DFT results

macedonite (lead titanate), Fe at an interstitial site | HSE06 hybrid DFT (remark: further charges may be stable) | luminescence band width at 300 K for capture of an electron by the defect with charge +3: 0.59 eV
c-boron arsenide, Ge atom occupying a B lattice site, at the chemical potential limit most favorable to the defect | r²SCAN with HSE06 band edges (remark: further charges may be stable) | energy of formation for net charge +1 with the electron chemical potential at the VBM: 1.22 eV | energy of formation for net charge 0 with the electron chemical potential at the VBM: 3.00 eV
β-silicon nitride, P atom occupying a Si lattice site adjacent to a P atom occupying a Si lattice site | HSE06 hybrid DFT (remark: P_Si–P_Si(-6) may not be converged; some electrons of P_Si–P_Si(-6) may be the host's own) | spin magnetic moment in the -6 charge state: 0 μB
Fe$_{0.25}$Ni$_{0.75}$MoO$_4$ (space group P2/c), random alloy | r²SCAN+U | mean nearest-neighbour Ni–O distance: 2.06 angstrom | mean nearest-neighbour Fe–O distance: 2.10 angstrom